First-principles data

Task: estimate the RPBE//rev-vdW-DF2 result for N(ads) on CoAl(110), Al/Co-terminated (remark: the same calculation in rev-vdW-DF2 missed its lab check).
Answer: formation energy (against NH3(g) and H2(g)) 0.61 eV

Task: estimate the optB88-vdW//rev-vdW-DF2 result for CCHCHC(C)CHC on the (211) surface of rhodium (remark: the same calculation in rev-vdW-DF2 missed its lab check).
Answer: formation energy (against CH4(g) and H2(g)) 7.11 eV

Q: What does HSE06 (relaxed in HSE06) give for fluorine interstitial defect in a-In-Ga-O, In/Ga = 3/1 (fluoride site at q = -1, F–In bond lengths 2.12 and 2.21 Å, Fermi level at the CBM, referenced to ½F$_2$) (remark: a learned potential made the glass; not checked against measurements; one site in one model)?
A: The formation energy (charge -1) is -2.76 eV.

Q: What does optB88-vdW//rev-vdW-DF2 give for CHNC(CH$_3$)NC on the (111) surface of nickel (remark: the same calculation in rev-vdW-DF2 missed its lab check)?
A: The formation energy (against CH4(g), NH3(g) and H2(g)) is 5.09 eV.

Q: What does RPBE//rev-vdW-DF2 give for SiH$_3$ on Si-terminated tetragonal MoSi$_2$(112) with 14.5 preadsorbed F atoms per nm² (periodic surface cell of 1.24 square nanometres) (remark: the same calculation in rev-vdW-DF2 missed its lab check on clean surfaces; the surface itself rearranges; the layer rearranges into a higher form than its reference, and a lower one may exist; an adsorbed state may be short-lived; the layer has a lower arrangement that the search missed; may include a further rebuilding of the surface)?
A: The formation energy (against SiH4(g) and H2(g)) is 0.94 eV and the change in adsorption energy from the clean surface (positive if weaker) is 1.46 eV.

Task: estimate the RPBE//rev-vdW-DF2 result for adsorbed CHCHCC on the Si-terminated (011) facet of PtSi (axes chosen so that b < a < c) (remark: the same calculation in rev-vdW-DF2 missed its lab check).
Answer: formation energy (against CH4(g) and H2(g)) 6.53 eV

Task: estimate the RPBE//rev-vdW-DF2 result for NH adspecies on the Al termination of Al$_3$Ti(110) (remark: the same calculation in rev-vdW-DF2 missed its lab check).
Answer: formation energy (against NH3(g) and H2(g)) -0.58 eV

Q: What does optB88-vdW//rev-vdW-DF2 give for N(CH$_3$)$_2$ adsorbed on δ-Ni$_2$Si(100) (b < a < c setting) with Ni termination (remark: the same calculation in rev-vdW-DF2 missed its lab check)?
A: The formation energy (against CH4(g), NH3(g) and H2(g)) is 0.89 eV.

Task: estimate the optB88-vdW//rev-vdW-DF2 result for SiCH3 adsorbed on Al-terminated θ-CuAl2(001) (remark: the same calculation in rev-vdW-DF2 missed its lab check).
Answer: formation energy (against CH4(g), SiH4(g) and H2(g)) -0.11 eV

Task: estimate the optB88-vdW//rev-vdW-DF2 result for N_ad on the Si-terminated CoSi$_2$(111) slab already bearing 5.4 SiCl adsorbates per nm² (periodic surface cell of 1.12 square nanometres) (remark: the same calculation in rev-vdW-DF2 missed its lab check on clean surfaces).
Answer: formation energy (against NH3(g) and H2(g)) 1.51 eV

Task: estimate the rev-vdW-DF2 result for Ta(NH$_3$)I(ads) on nitrogen-terminated ε-TaN(10$\bar{1}$1) (remark: this method missed its lab check).
Answer: formation energy (against Ta(s), HI(g), NH3(g) and H2(g)) -2.76 eV

Q: What does rev-vdW-DF2 give for Ti(N(CH3)2)Cl2 adsorbed on Si-terminated C54-TiSi2(111) (remark: this method missed its lab check)?
A: The formation energy (against Ti(s), CH4(g), NH3(g), HCl(g) and H2(g)) is -2.69 eV.

Task: estimate the DFT-r2SCAN result for hydrogen interstitial near the heterointerface of an amorphous Hf$_{0.5}$Zr$_{0.5}$O$_2$ film on amorphous SiO$_2$ (d = 0.1 Å from interface 1 into a-Hf$_{0.5}$Zr$_{0.5}$O$_2$, bonding: 1 O (q = +1), 1 Hf (q = -1), E$_F$ = VBM of a-Hf$_{0.5}$Zr$_{0.5}$O$_2$, reference: molecular H$_2$) (remark: one site in one model; not checked against measurements).
Answer: formation energy (charge 0) 2.28 eV

Task: estimate the r2SCAN+rVV10//rev-vdW-DF2 result for acac adsorbed on Al-terminated RuAl(100) (acac: acetylacetonate) (remark: the same calculation in rev-vdW-DF2 missed its lab check).
Answer: formation energy (against CH4(g), H2O(g) and H2(g)) 3.68 eV

Q: What does RPBE//rev-vdW-DF2 give for SiClCH3 adsorbed on Mo(110) (remark: the same calculation in rev-vdW-DF2 missed its lab check; some starts fell apart, so it may be short-lived)?
A: The formation energy (against CH4(g), SiH4(g), HCl(g) and H2(g)) is -0.98 eV.

Q: What does HISS give for a near-interface carbon interstitial in SiO$_2$/4H-SiC(11$\bar{2}$0) (4.7 Å into the amorphous SiO2 from interface 1, bonded to 2 O + 1 Si at charge +2, bonded to 1 O + 2 Si at charge -2, Fermi level at the VBM of 4H-SiC, against graphite) (remark: one site in one model; includes a wider rearrangement of the stack; not checked against measurements)?
A: The formation energy (charge 0) is 4.82 eV.